First-principles data

m-hafnium oxide, W-for-Hf substitution adjacent to a Sc-for-Hf substitution, ground-state structure at each charge state q; HSE06 (remark: the supercell may bias an open shell's anisotropy; not checked against measurements); formation energy change ΔE$_{form}$ at the VBM for defect charge -1 and a -1.5% hydrostatic change in cell volume -34 meV; formation energy change ΔE$_{form}$ at the VBM for defect charge -1 and a +1.5% hydrostatic change in cell volume 54 meV; strain-induced shift in formation energy under -2% in-plane biaxial strain on (001), q = -1, E$_{F}$ = E$_{VBM}$ -9 meV; strain-induced shift in formation energy under +2% in-plane biaxial strain on (001), q = -1, E$_{F}$ = E$_{VBM}$ 17 meV; ΔE$_{f}$ (q = -1, E$_{F}$ = E$_{VBM}$) at -1% strain under uniaxial stress along [100] 32 meV; ΔE$_{f}$ (q = -1, E$_{F}$ = E$_{VBM}$) at +1% strain under uniaxial stress along [100] -30 meV
4H-silicon carbide [No. 186], H interstitial defect adjacent to a Be-for-Si substitution, ground-state structure at each charge state q; HSE06 (remark: not checked against measurements); formation energy change ΔE$_{form}$ at the VBM for defect charge -1 and a -1.5% hydrostatic change in cell volume 59 meV; formation energy change ΔE$_{form}$ at the VBM for defect charge -1 and a +1.5% hydrostatic change in cell volume -63 meV; strain-induced shift in formation energy under -2% in-plane biaxial strain on (001), q = -1, E$_{F}$ = E$_{VBM}$ -106 meV; strain-induced shift in formation energy under +2% in-plane biaxial strain on (001), q = -1, E$_{F}$ = E$_{VBM}$ -96 meV; ΔE$_{form}$ (-1% strain, uniaxial stress ∥ [100], q = -1, E$_{F}$ at VBM, most stable orientation) -72 meV; ΔE$_{form}$ (+1% strain, uniaxial stress ∥ [100], q = -1, E$_{F}$ at VBM, most stable orientation) -37 meV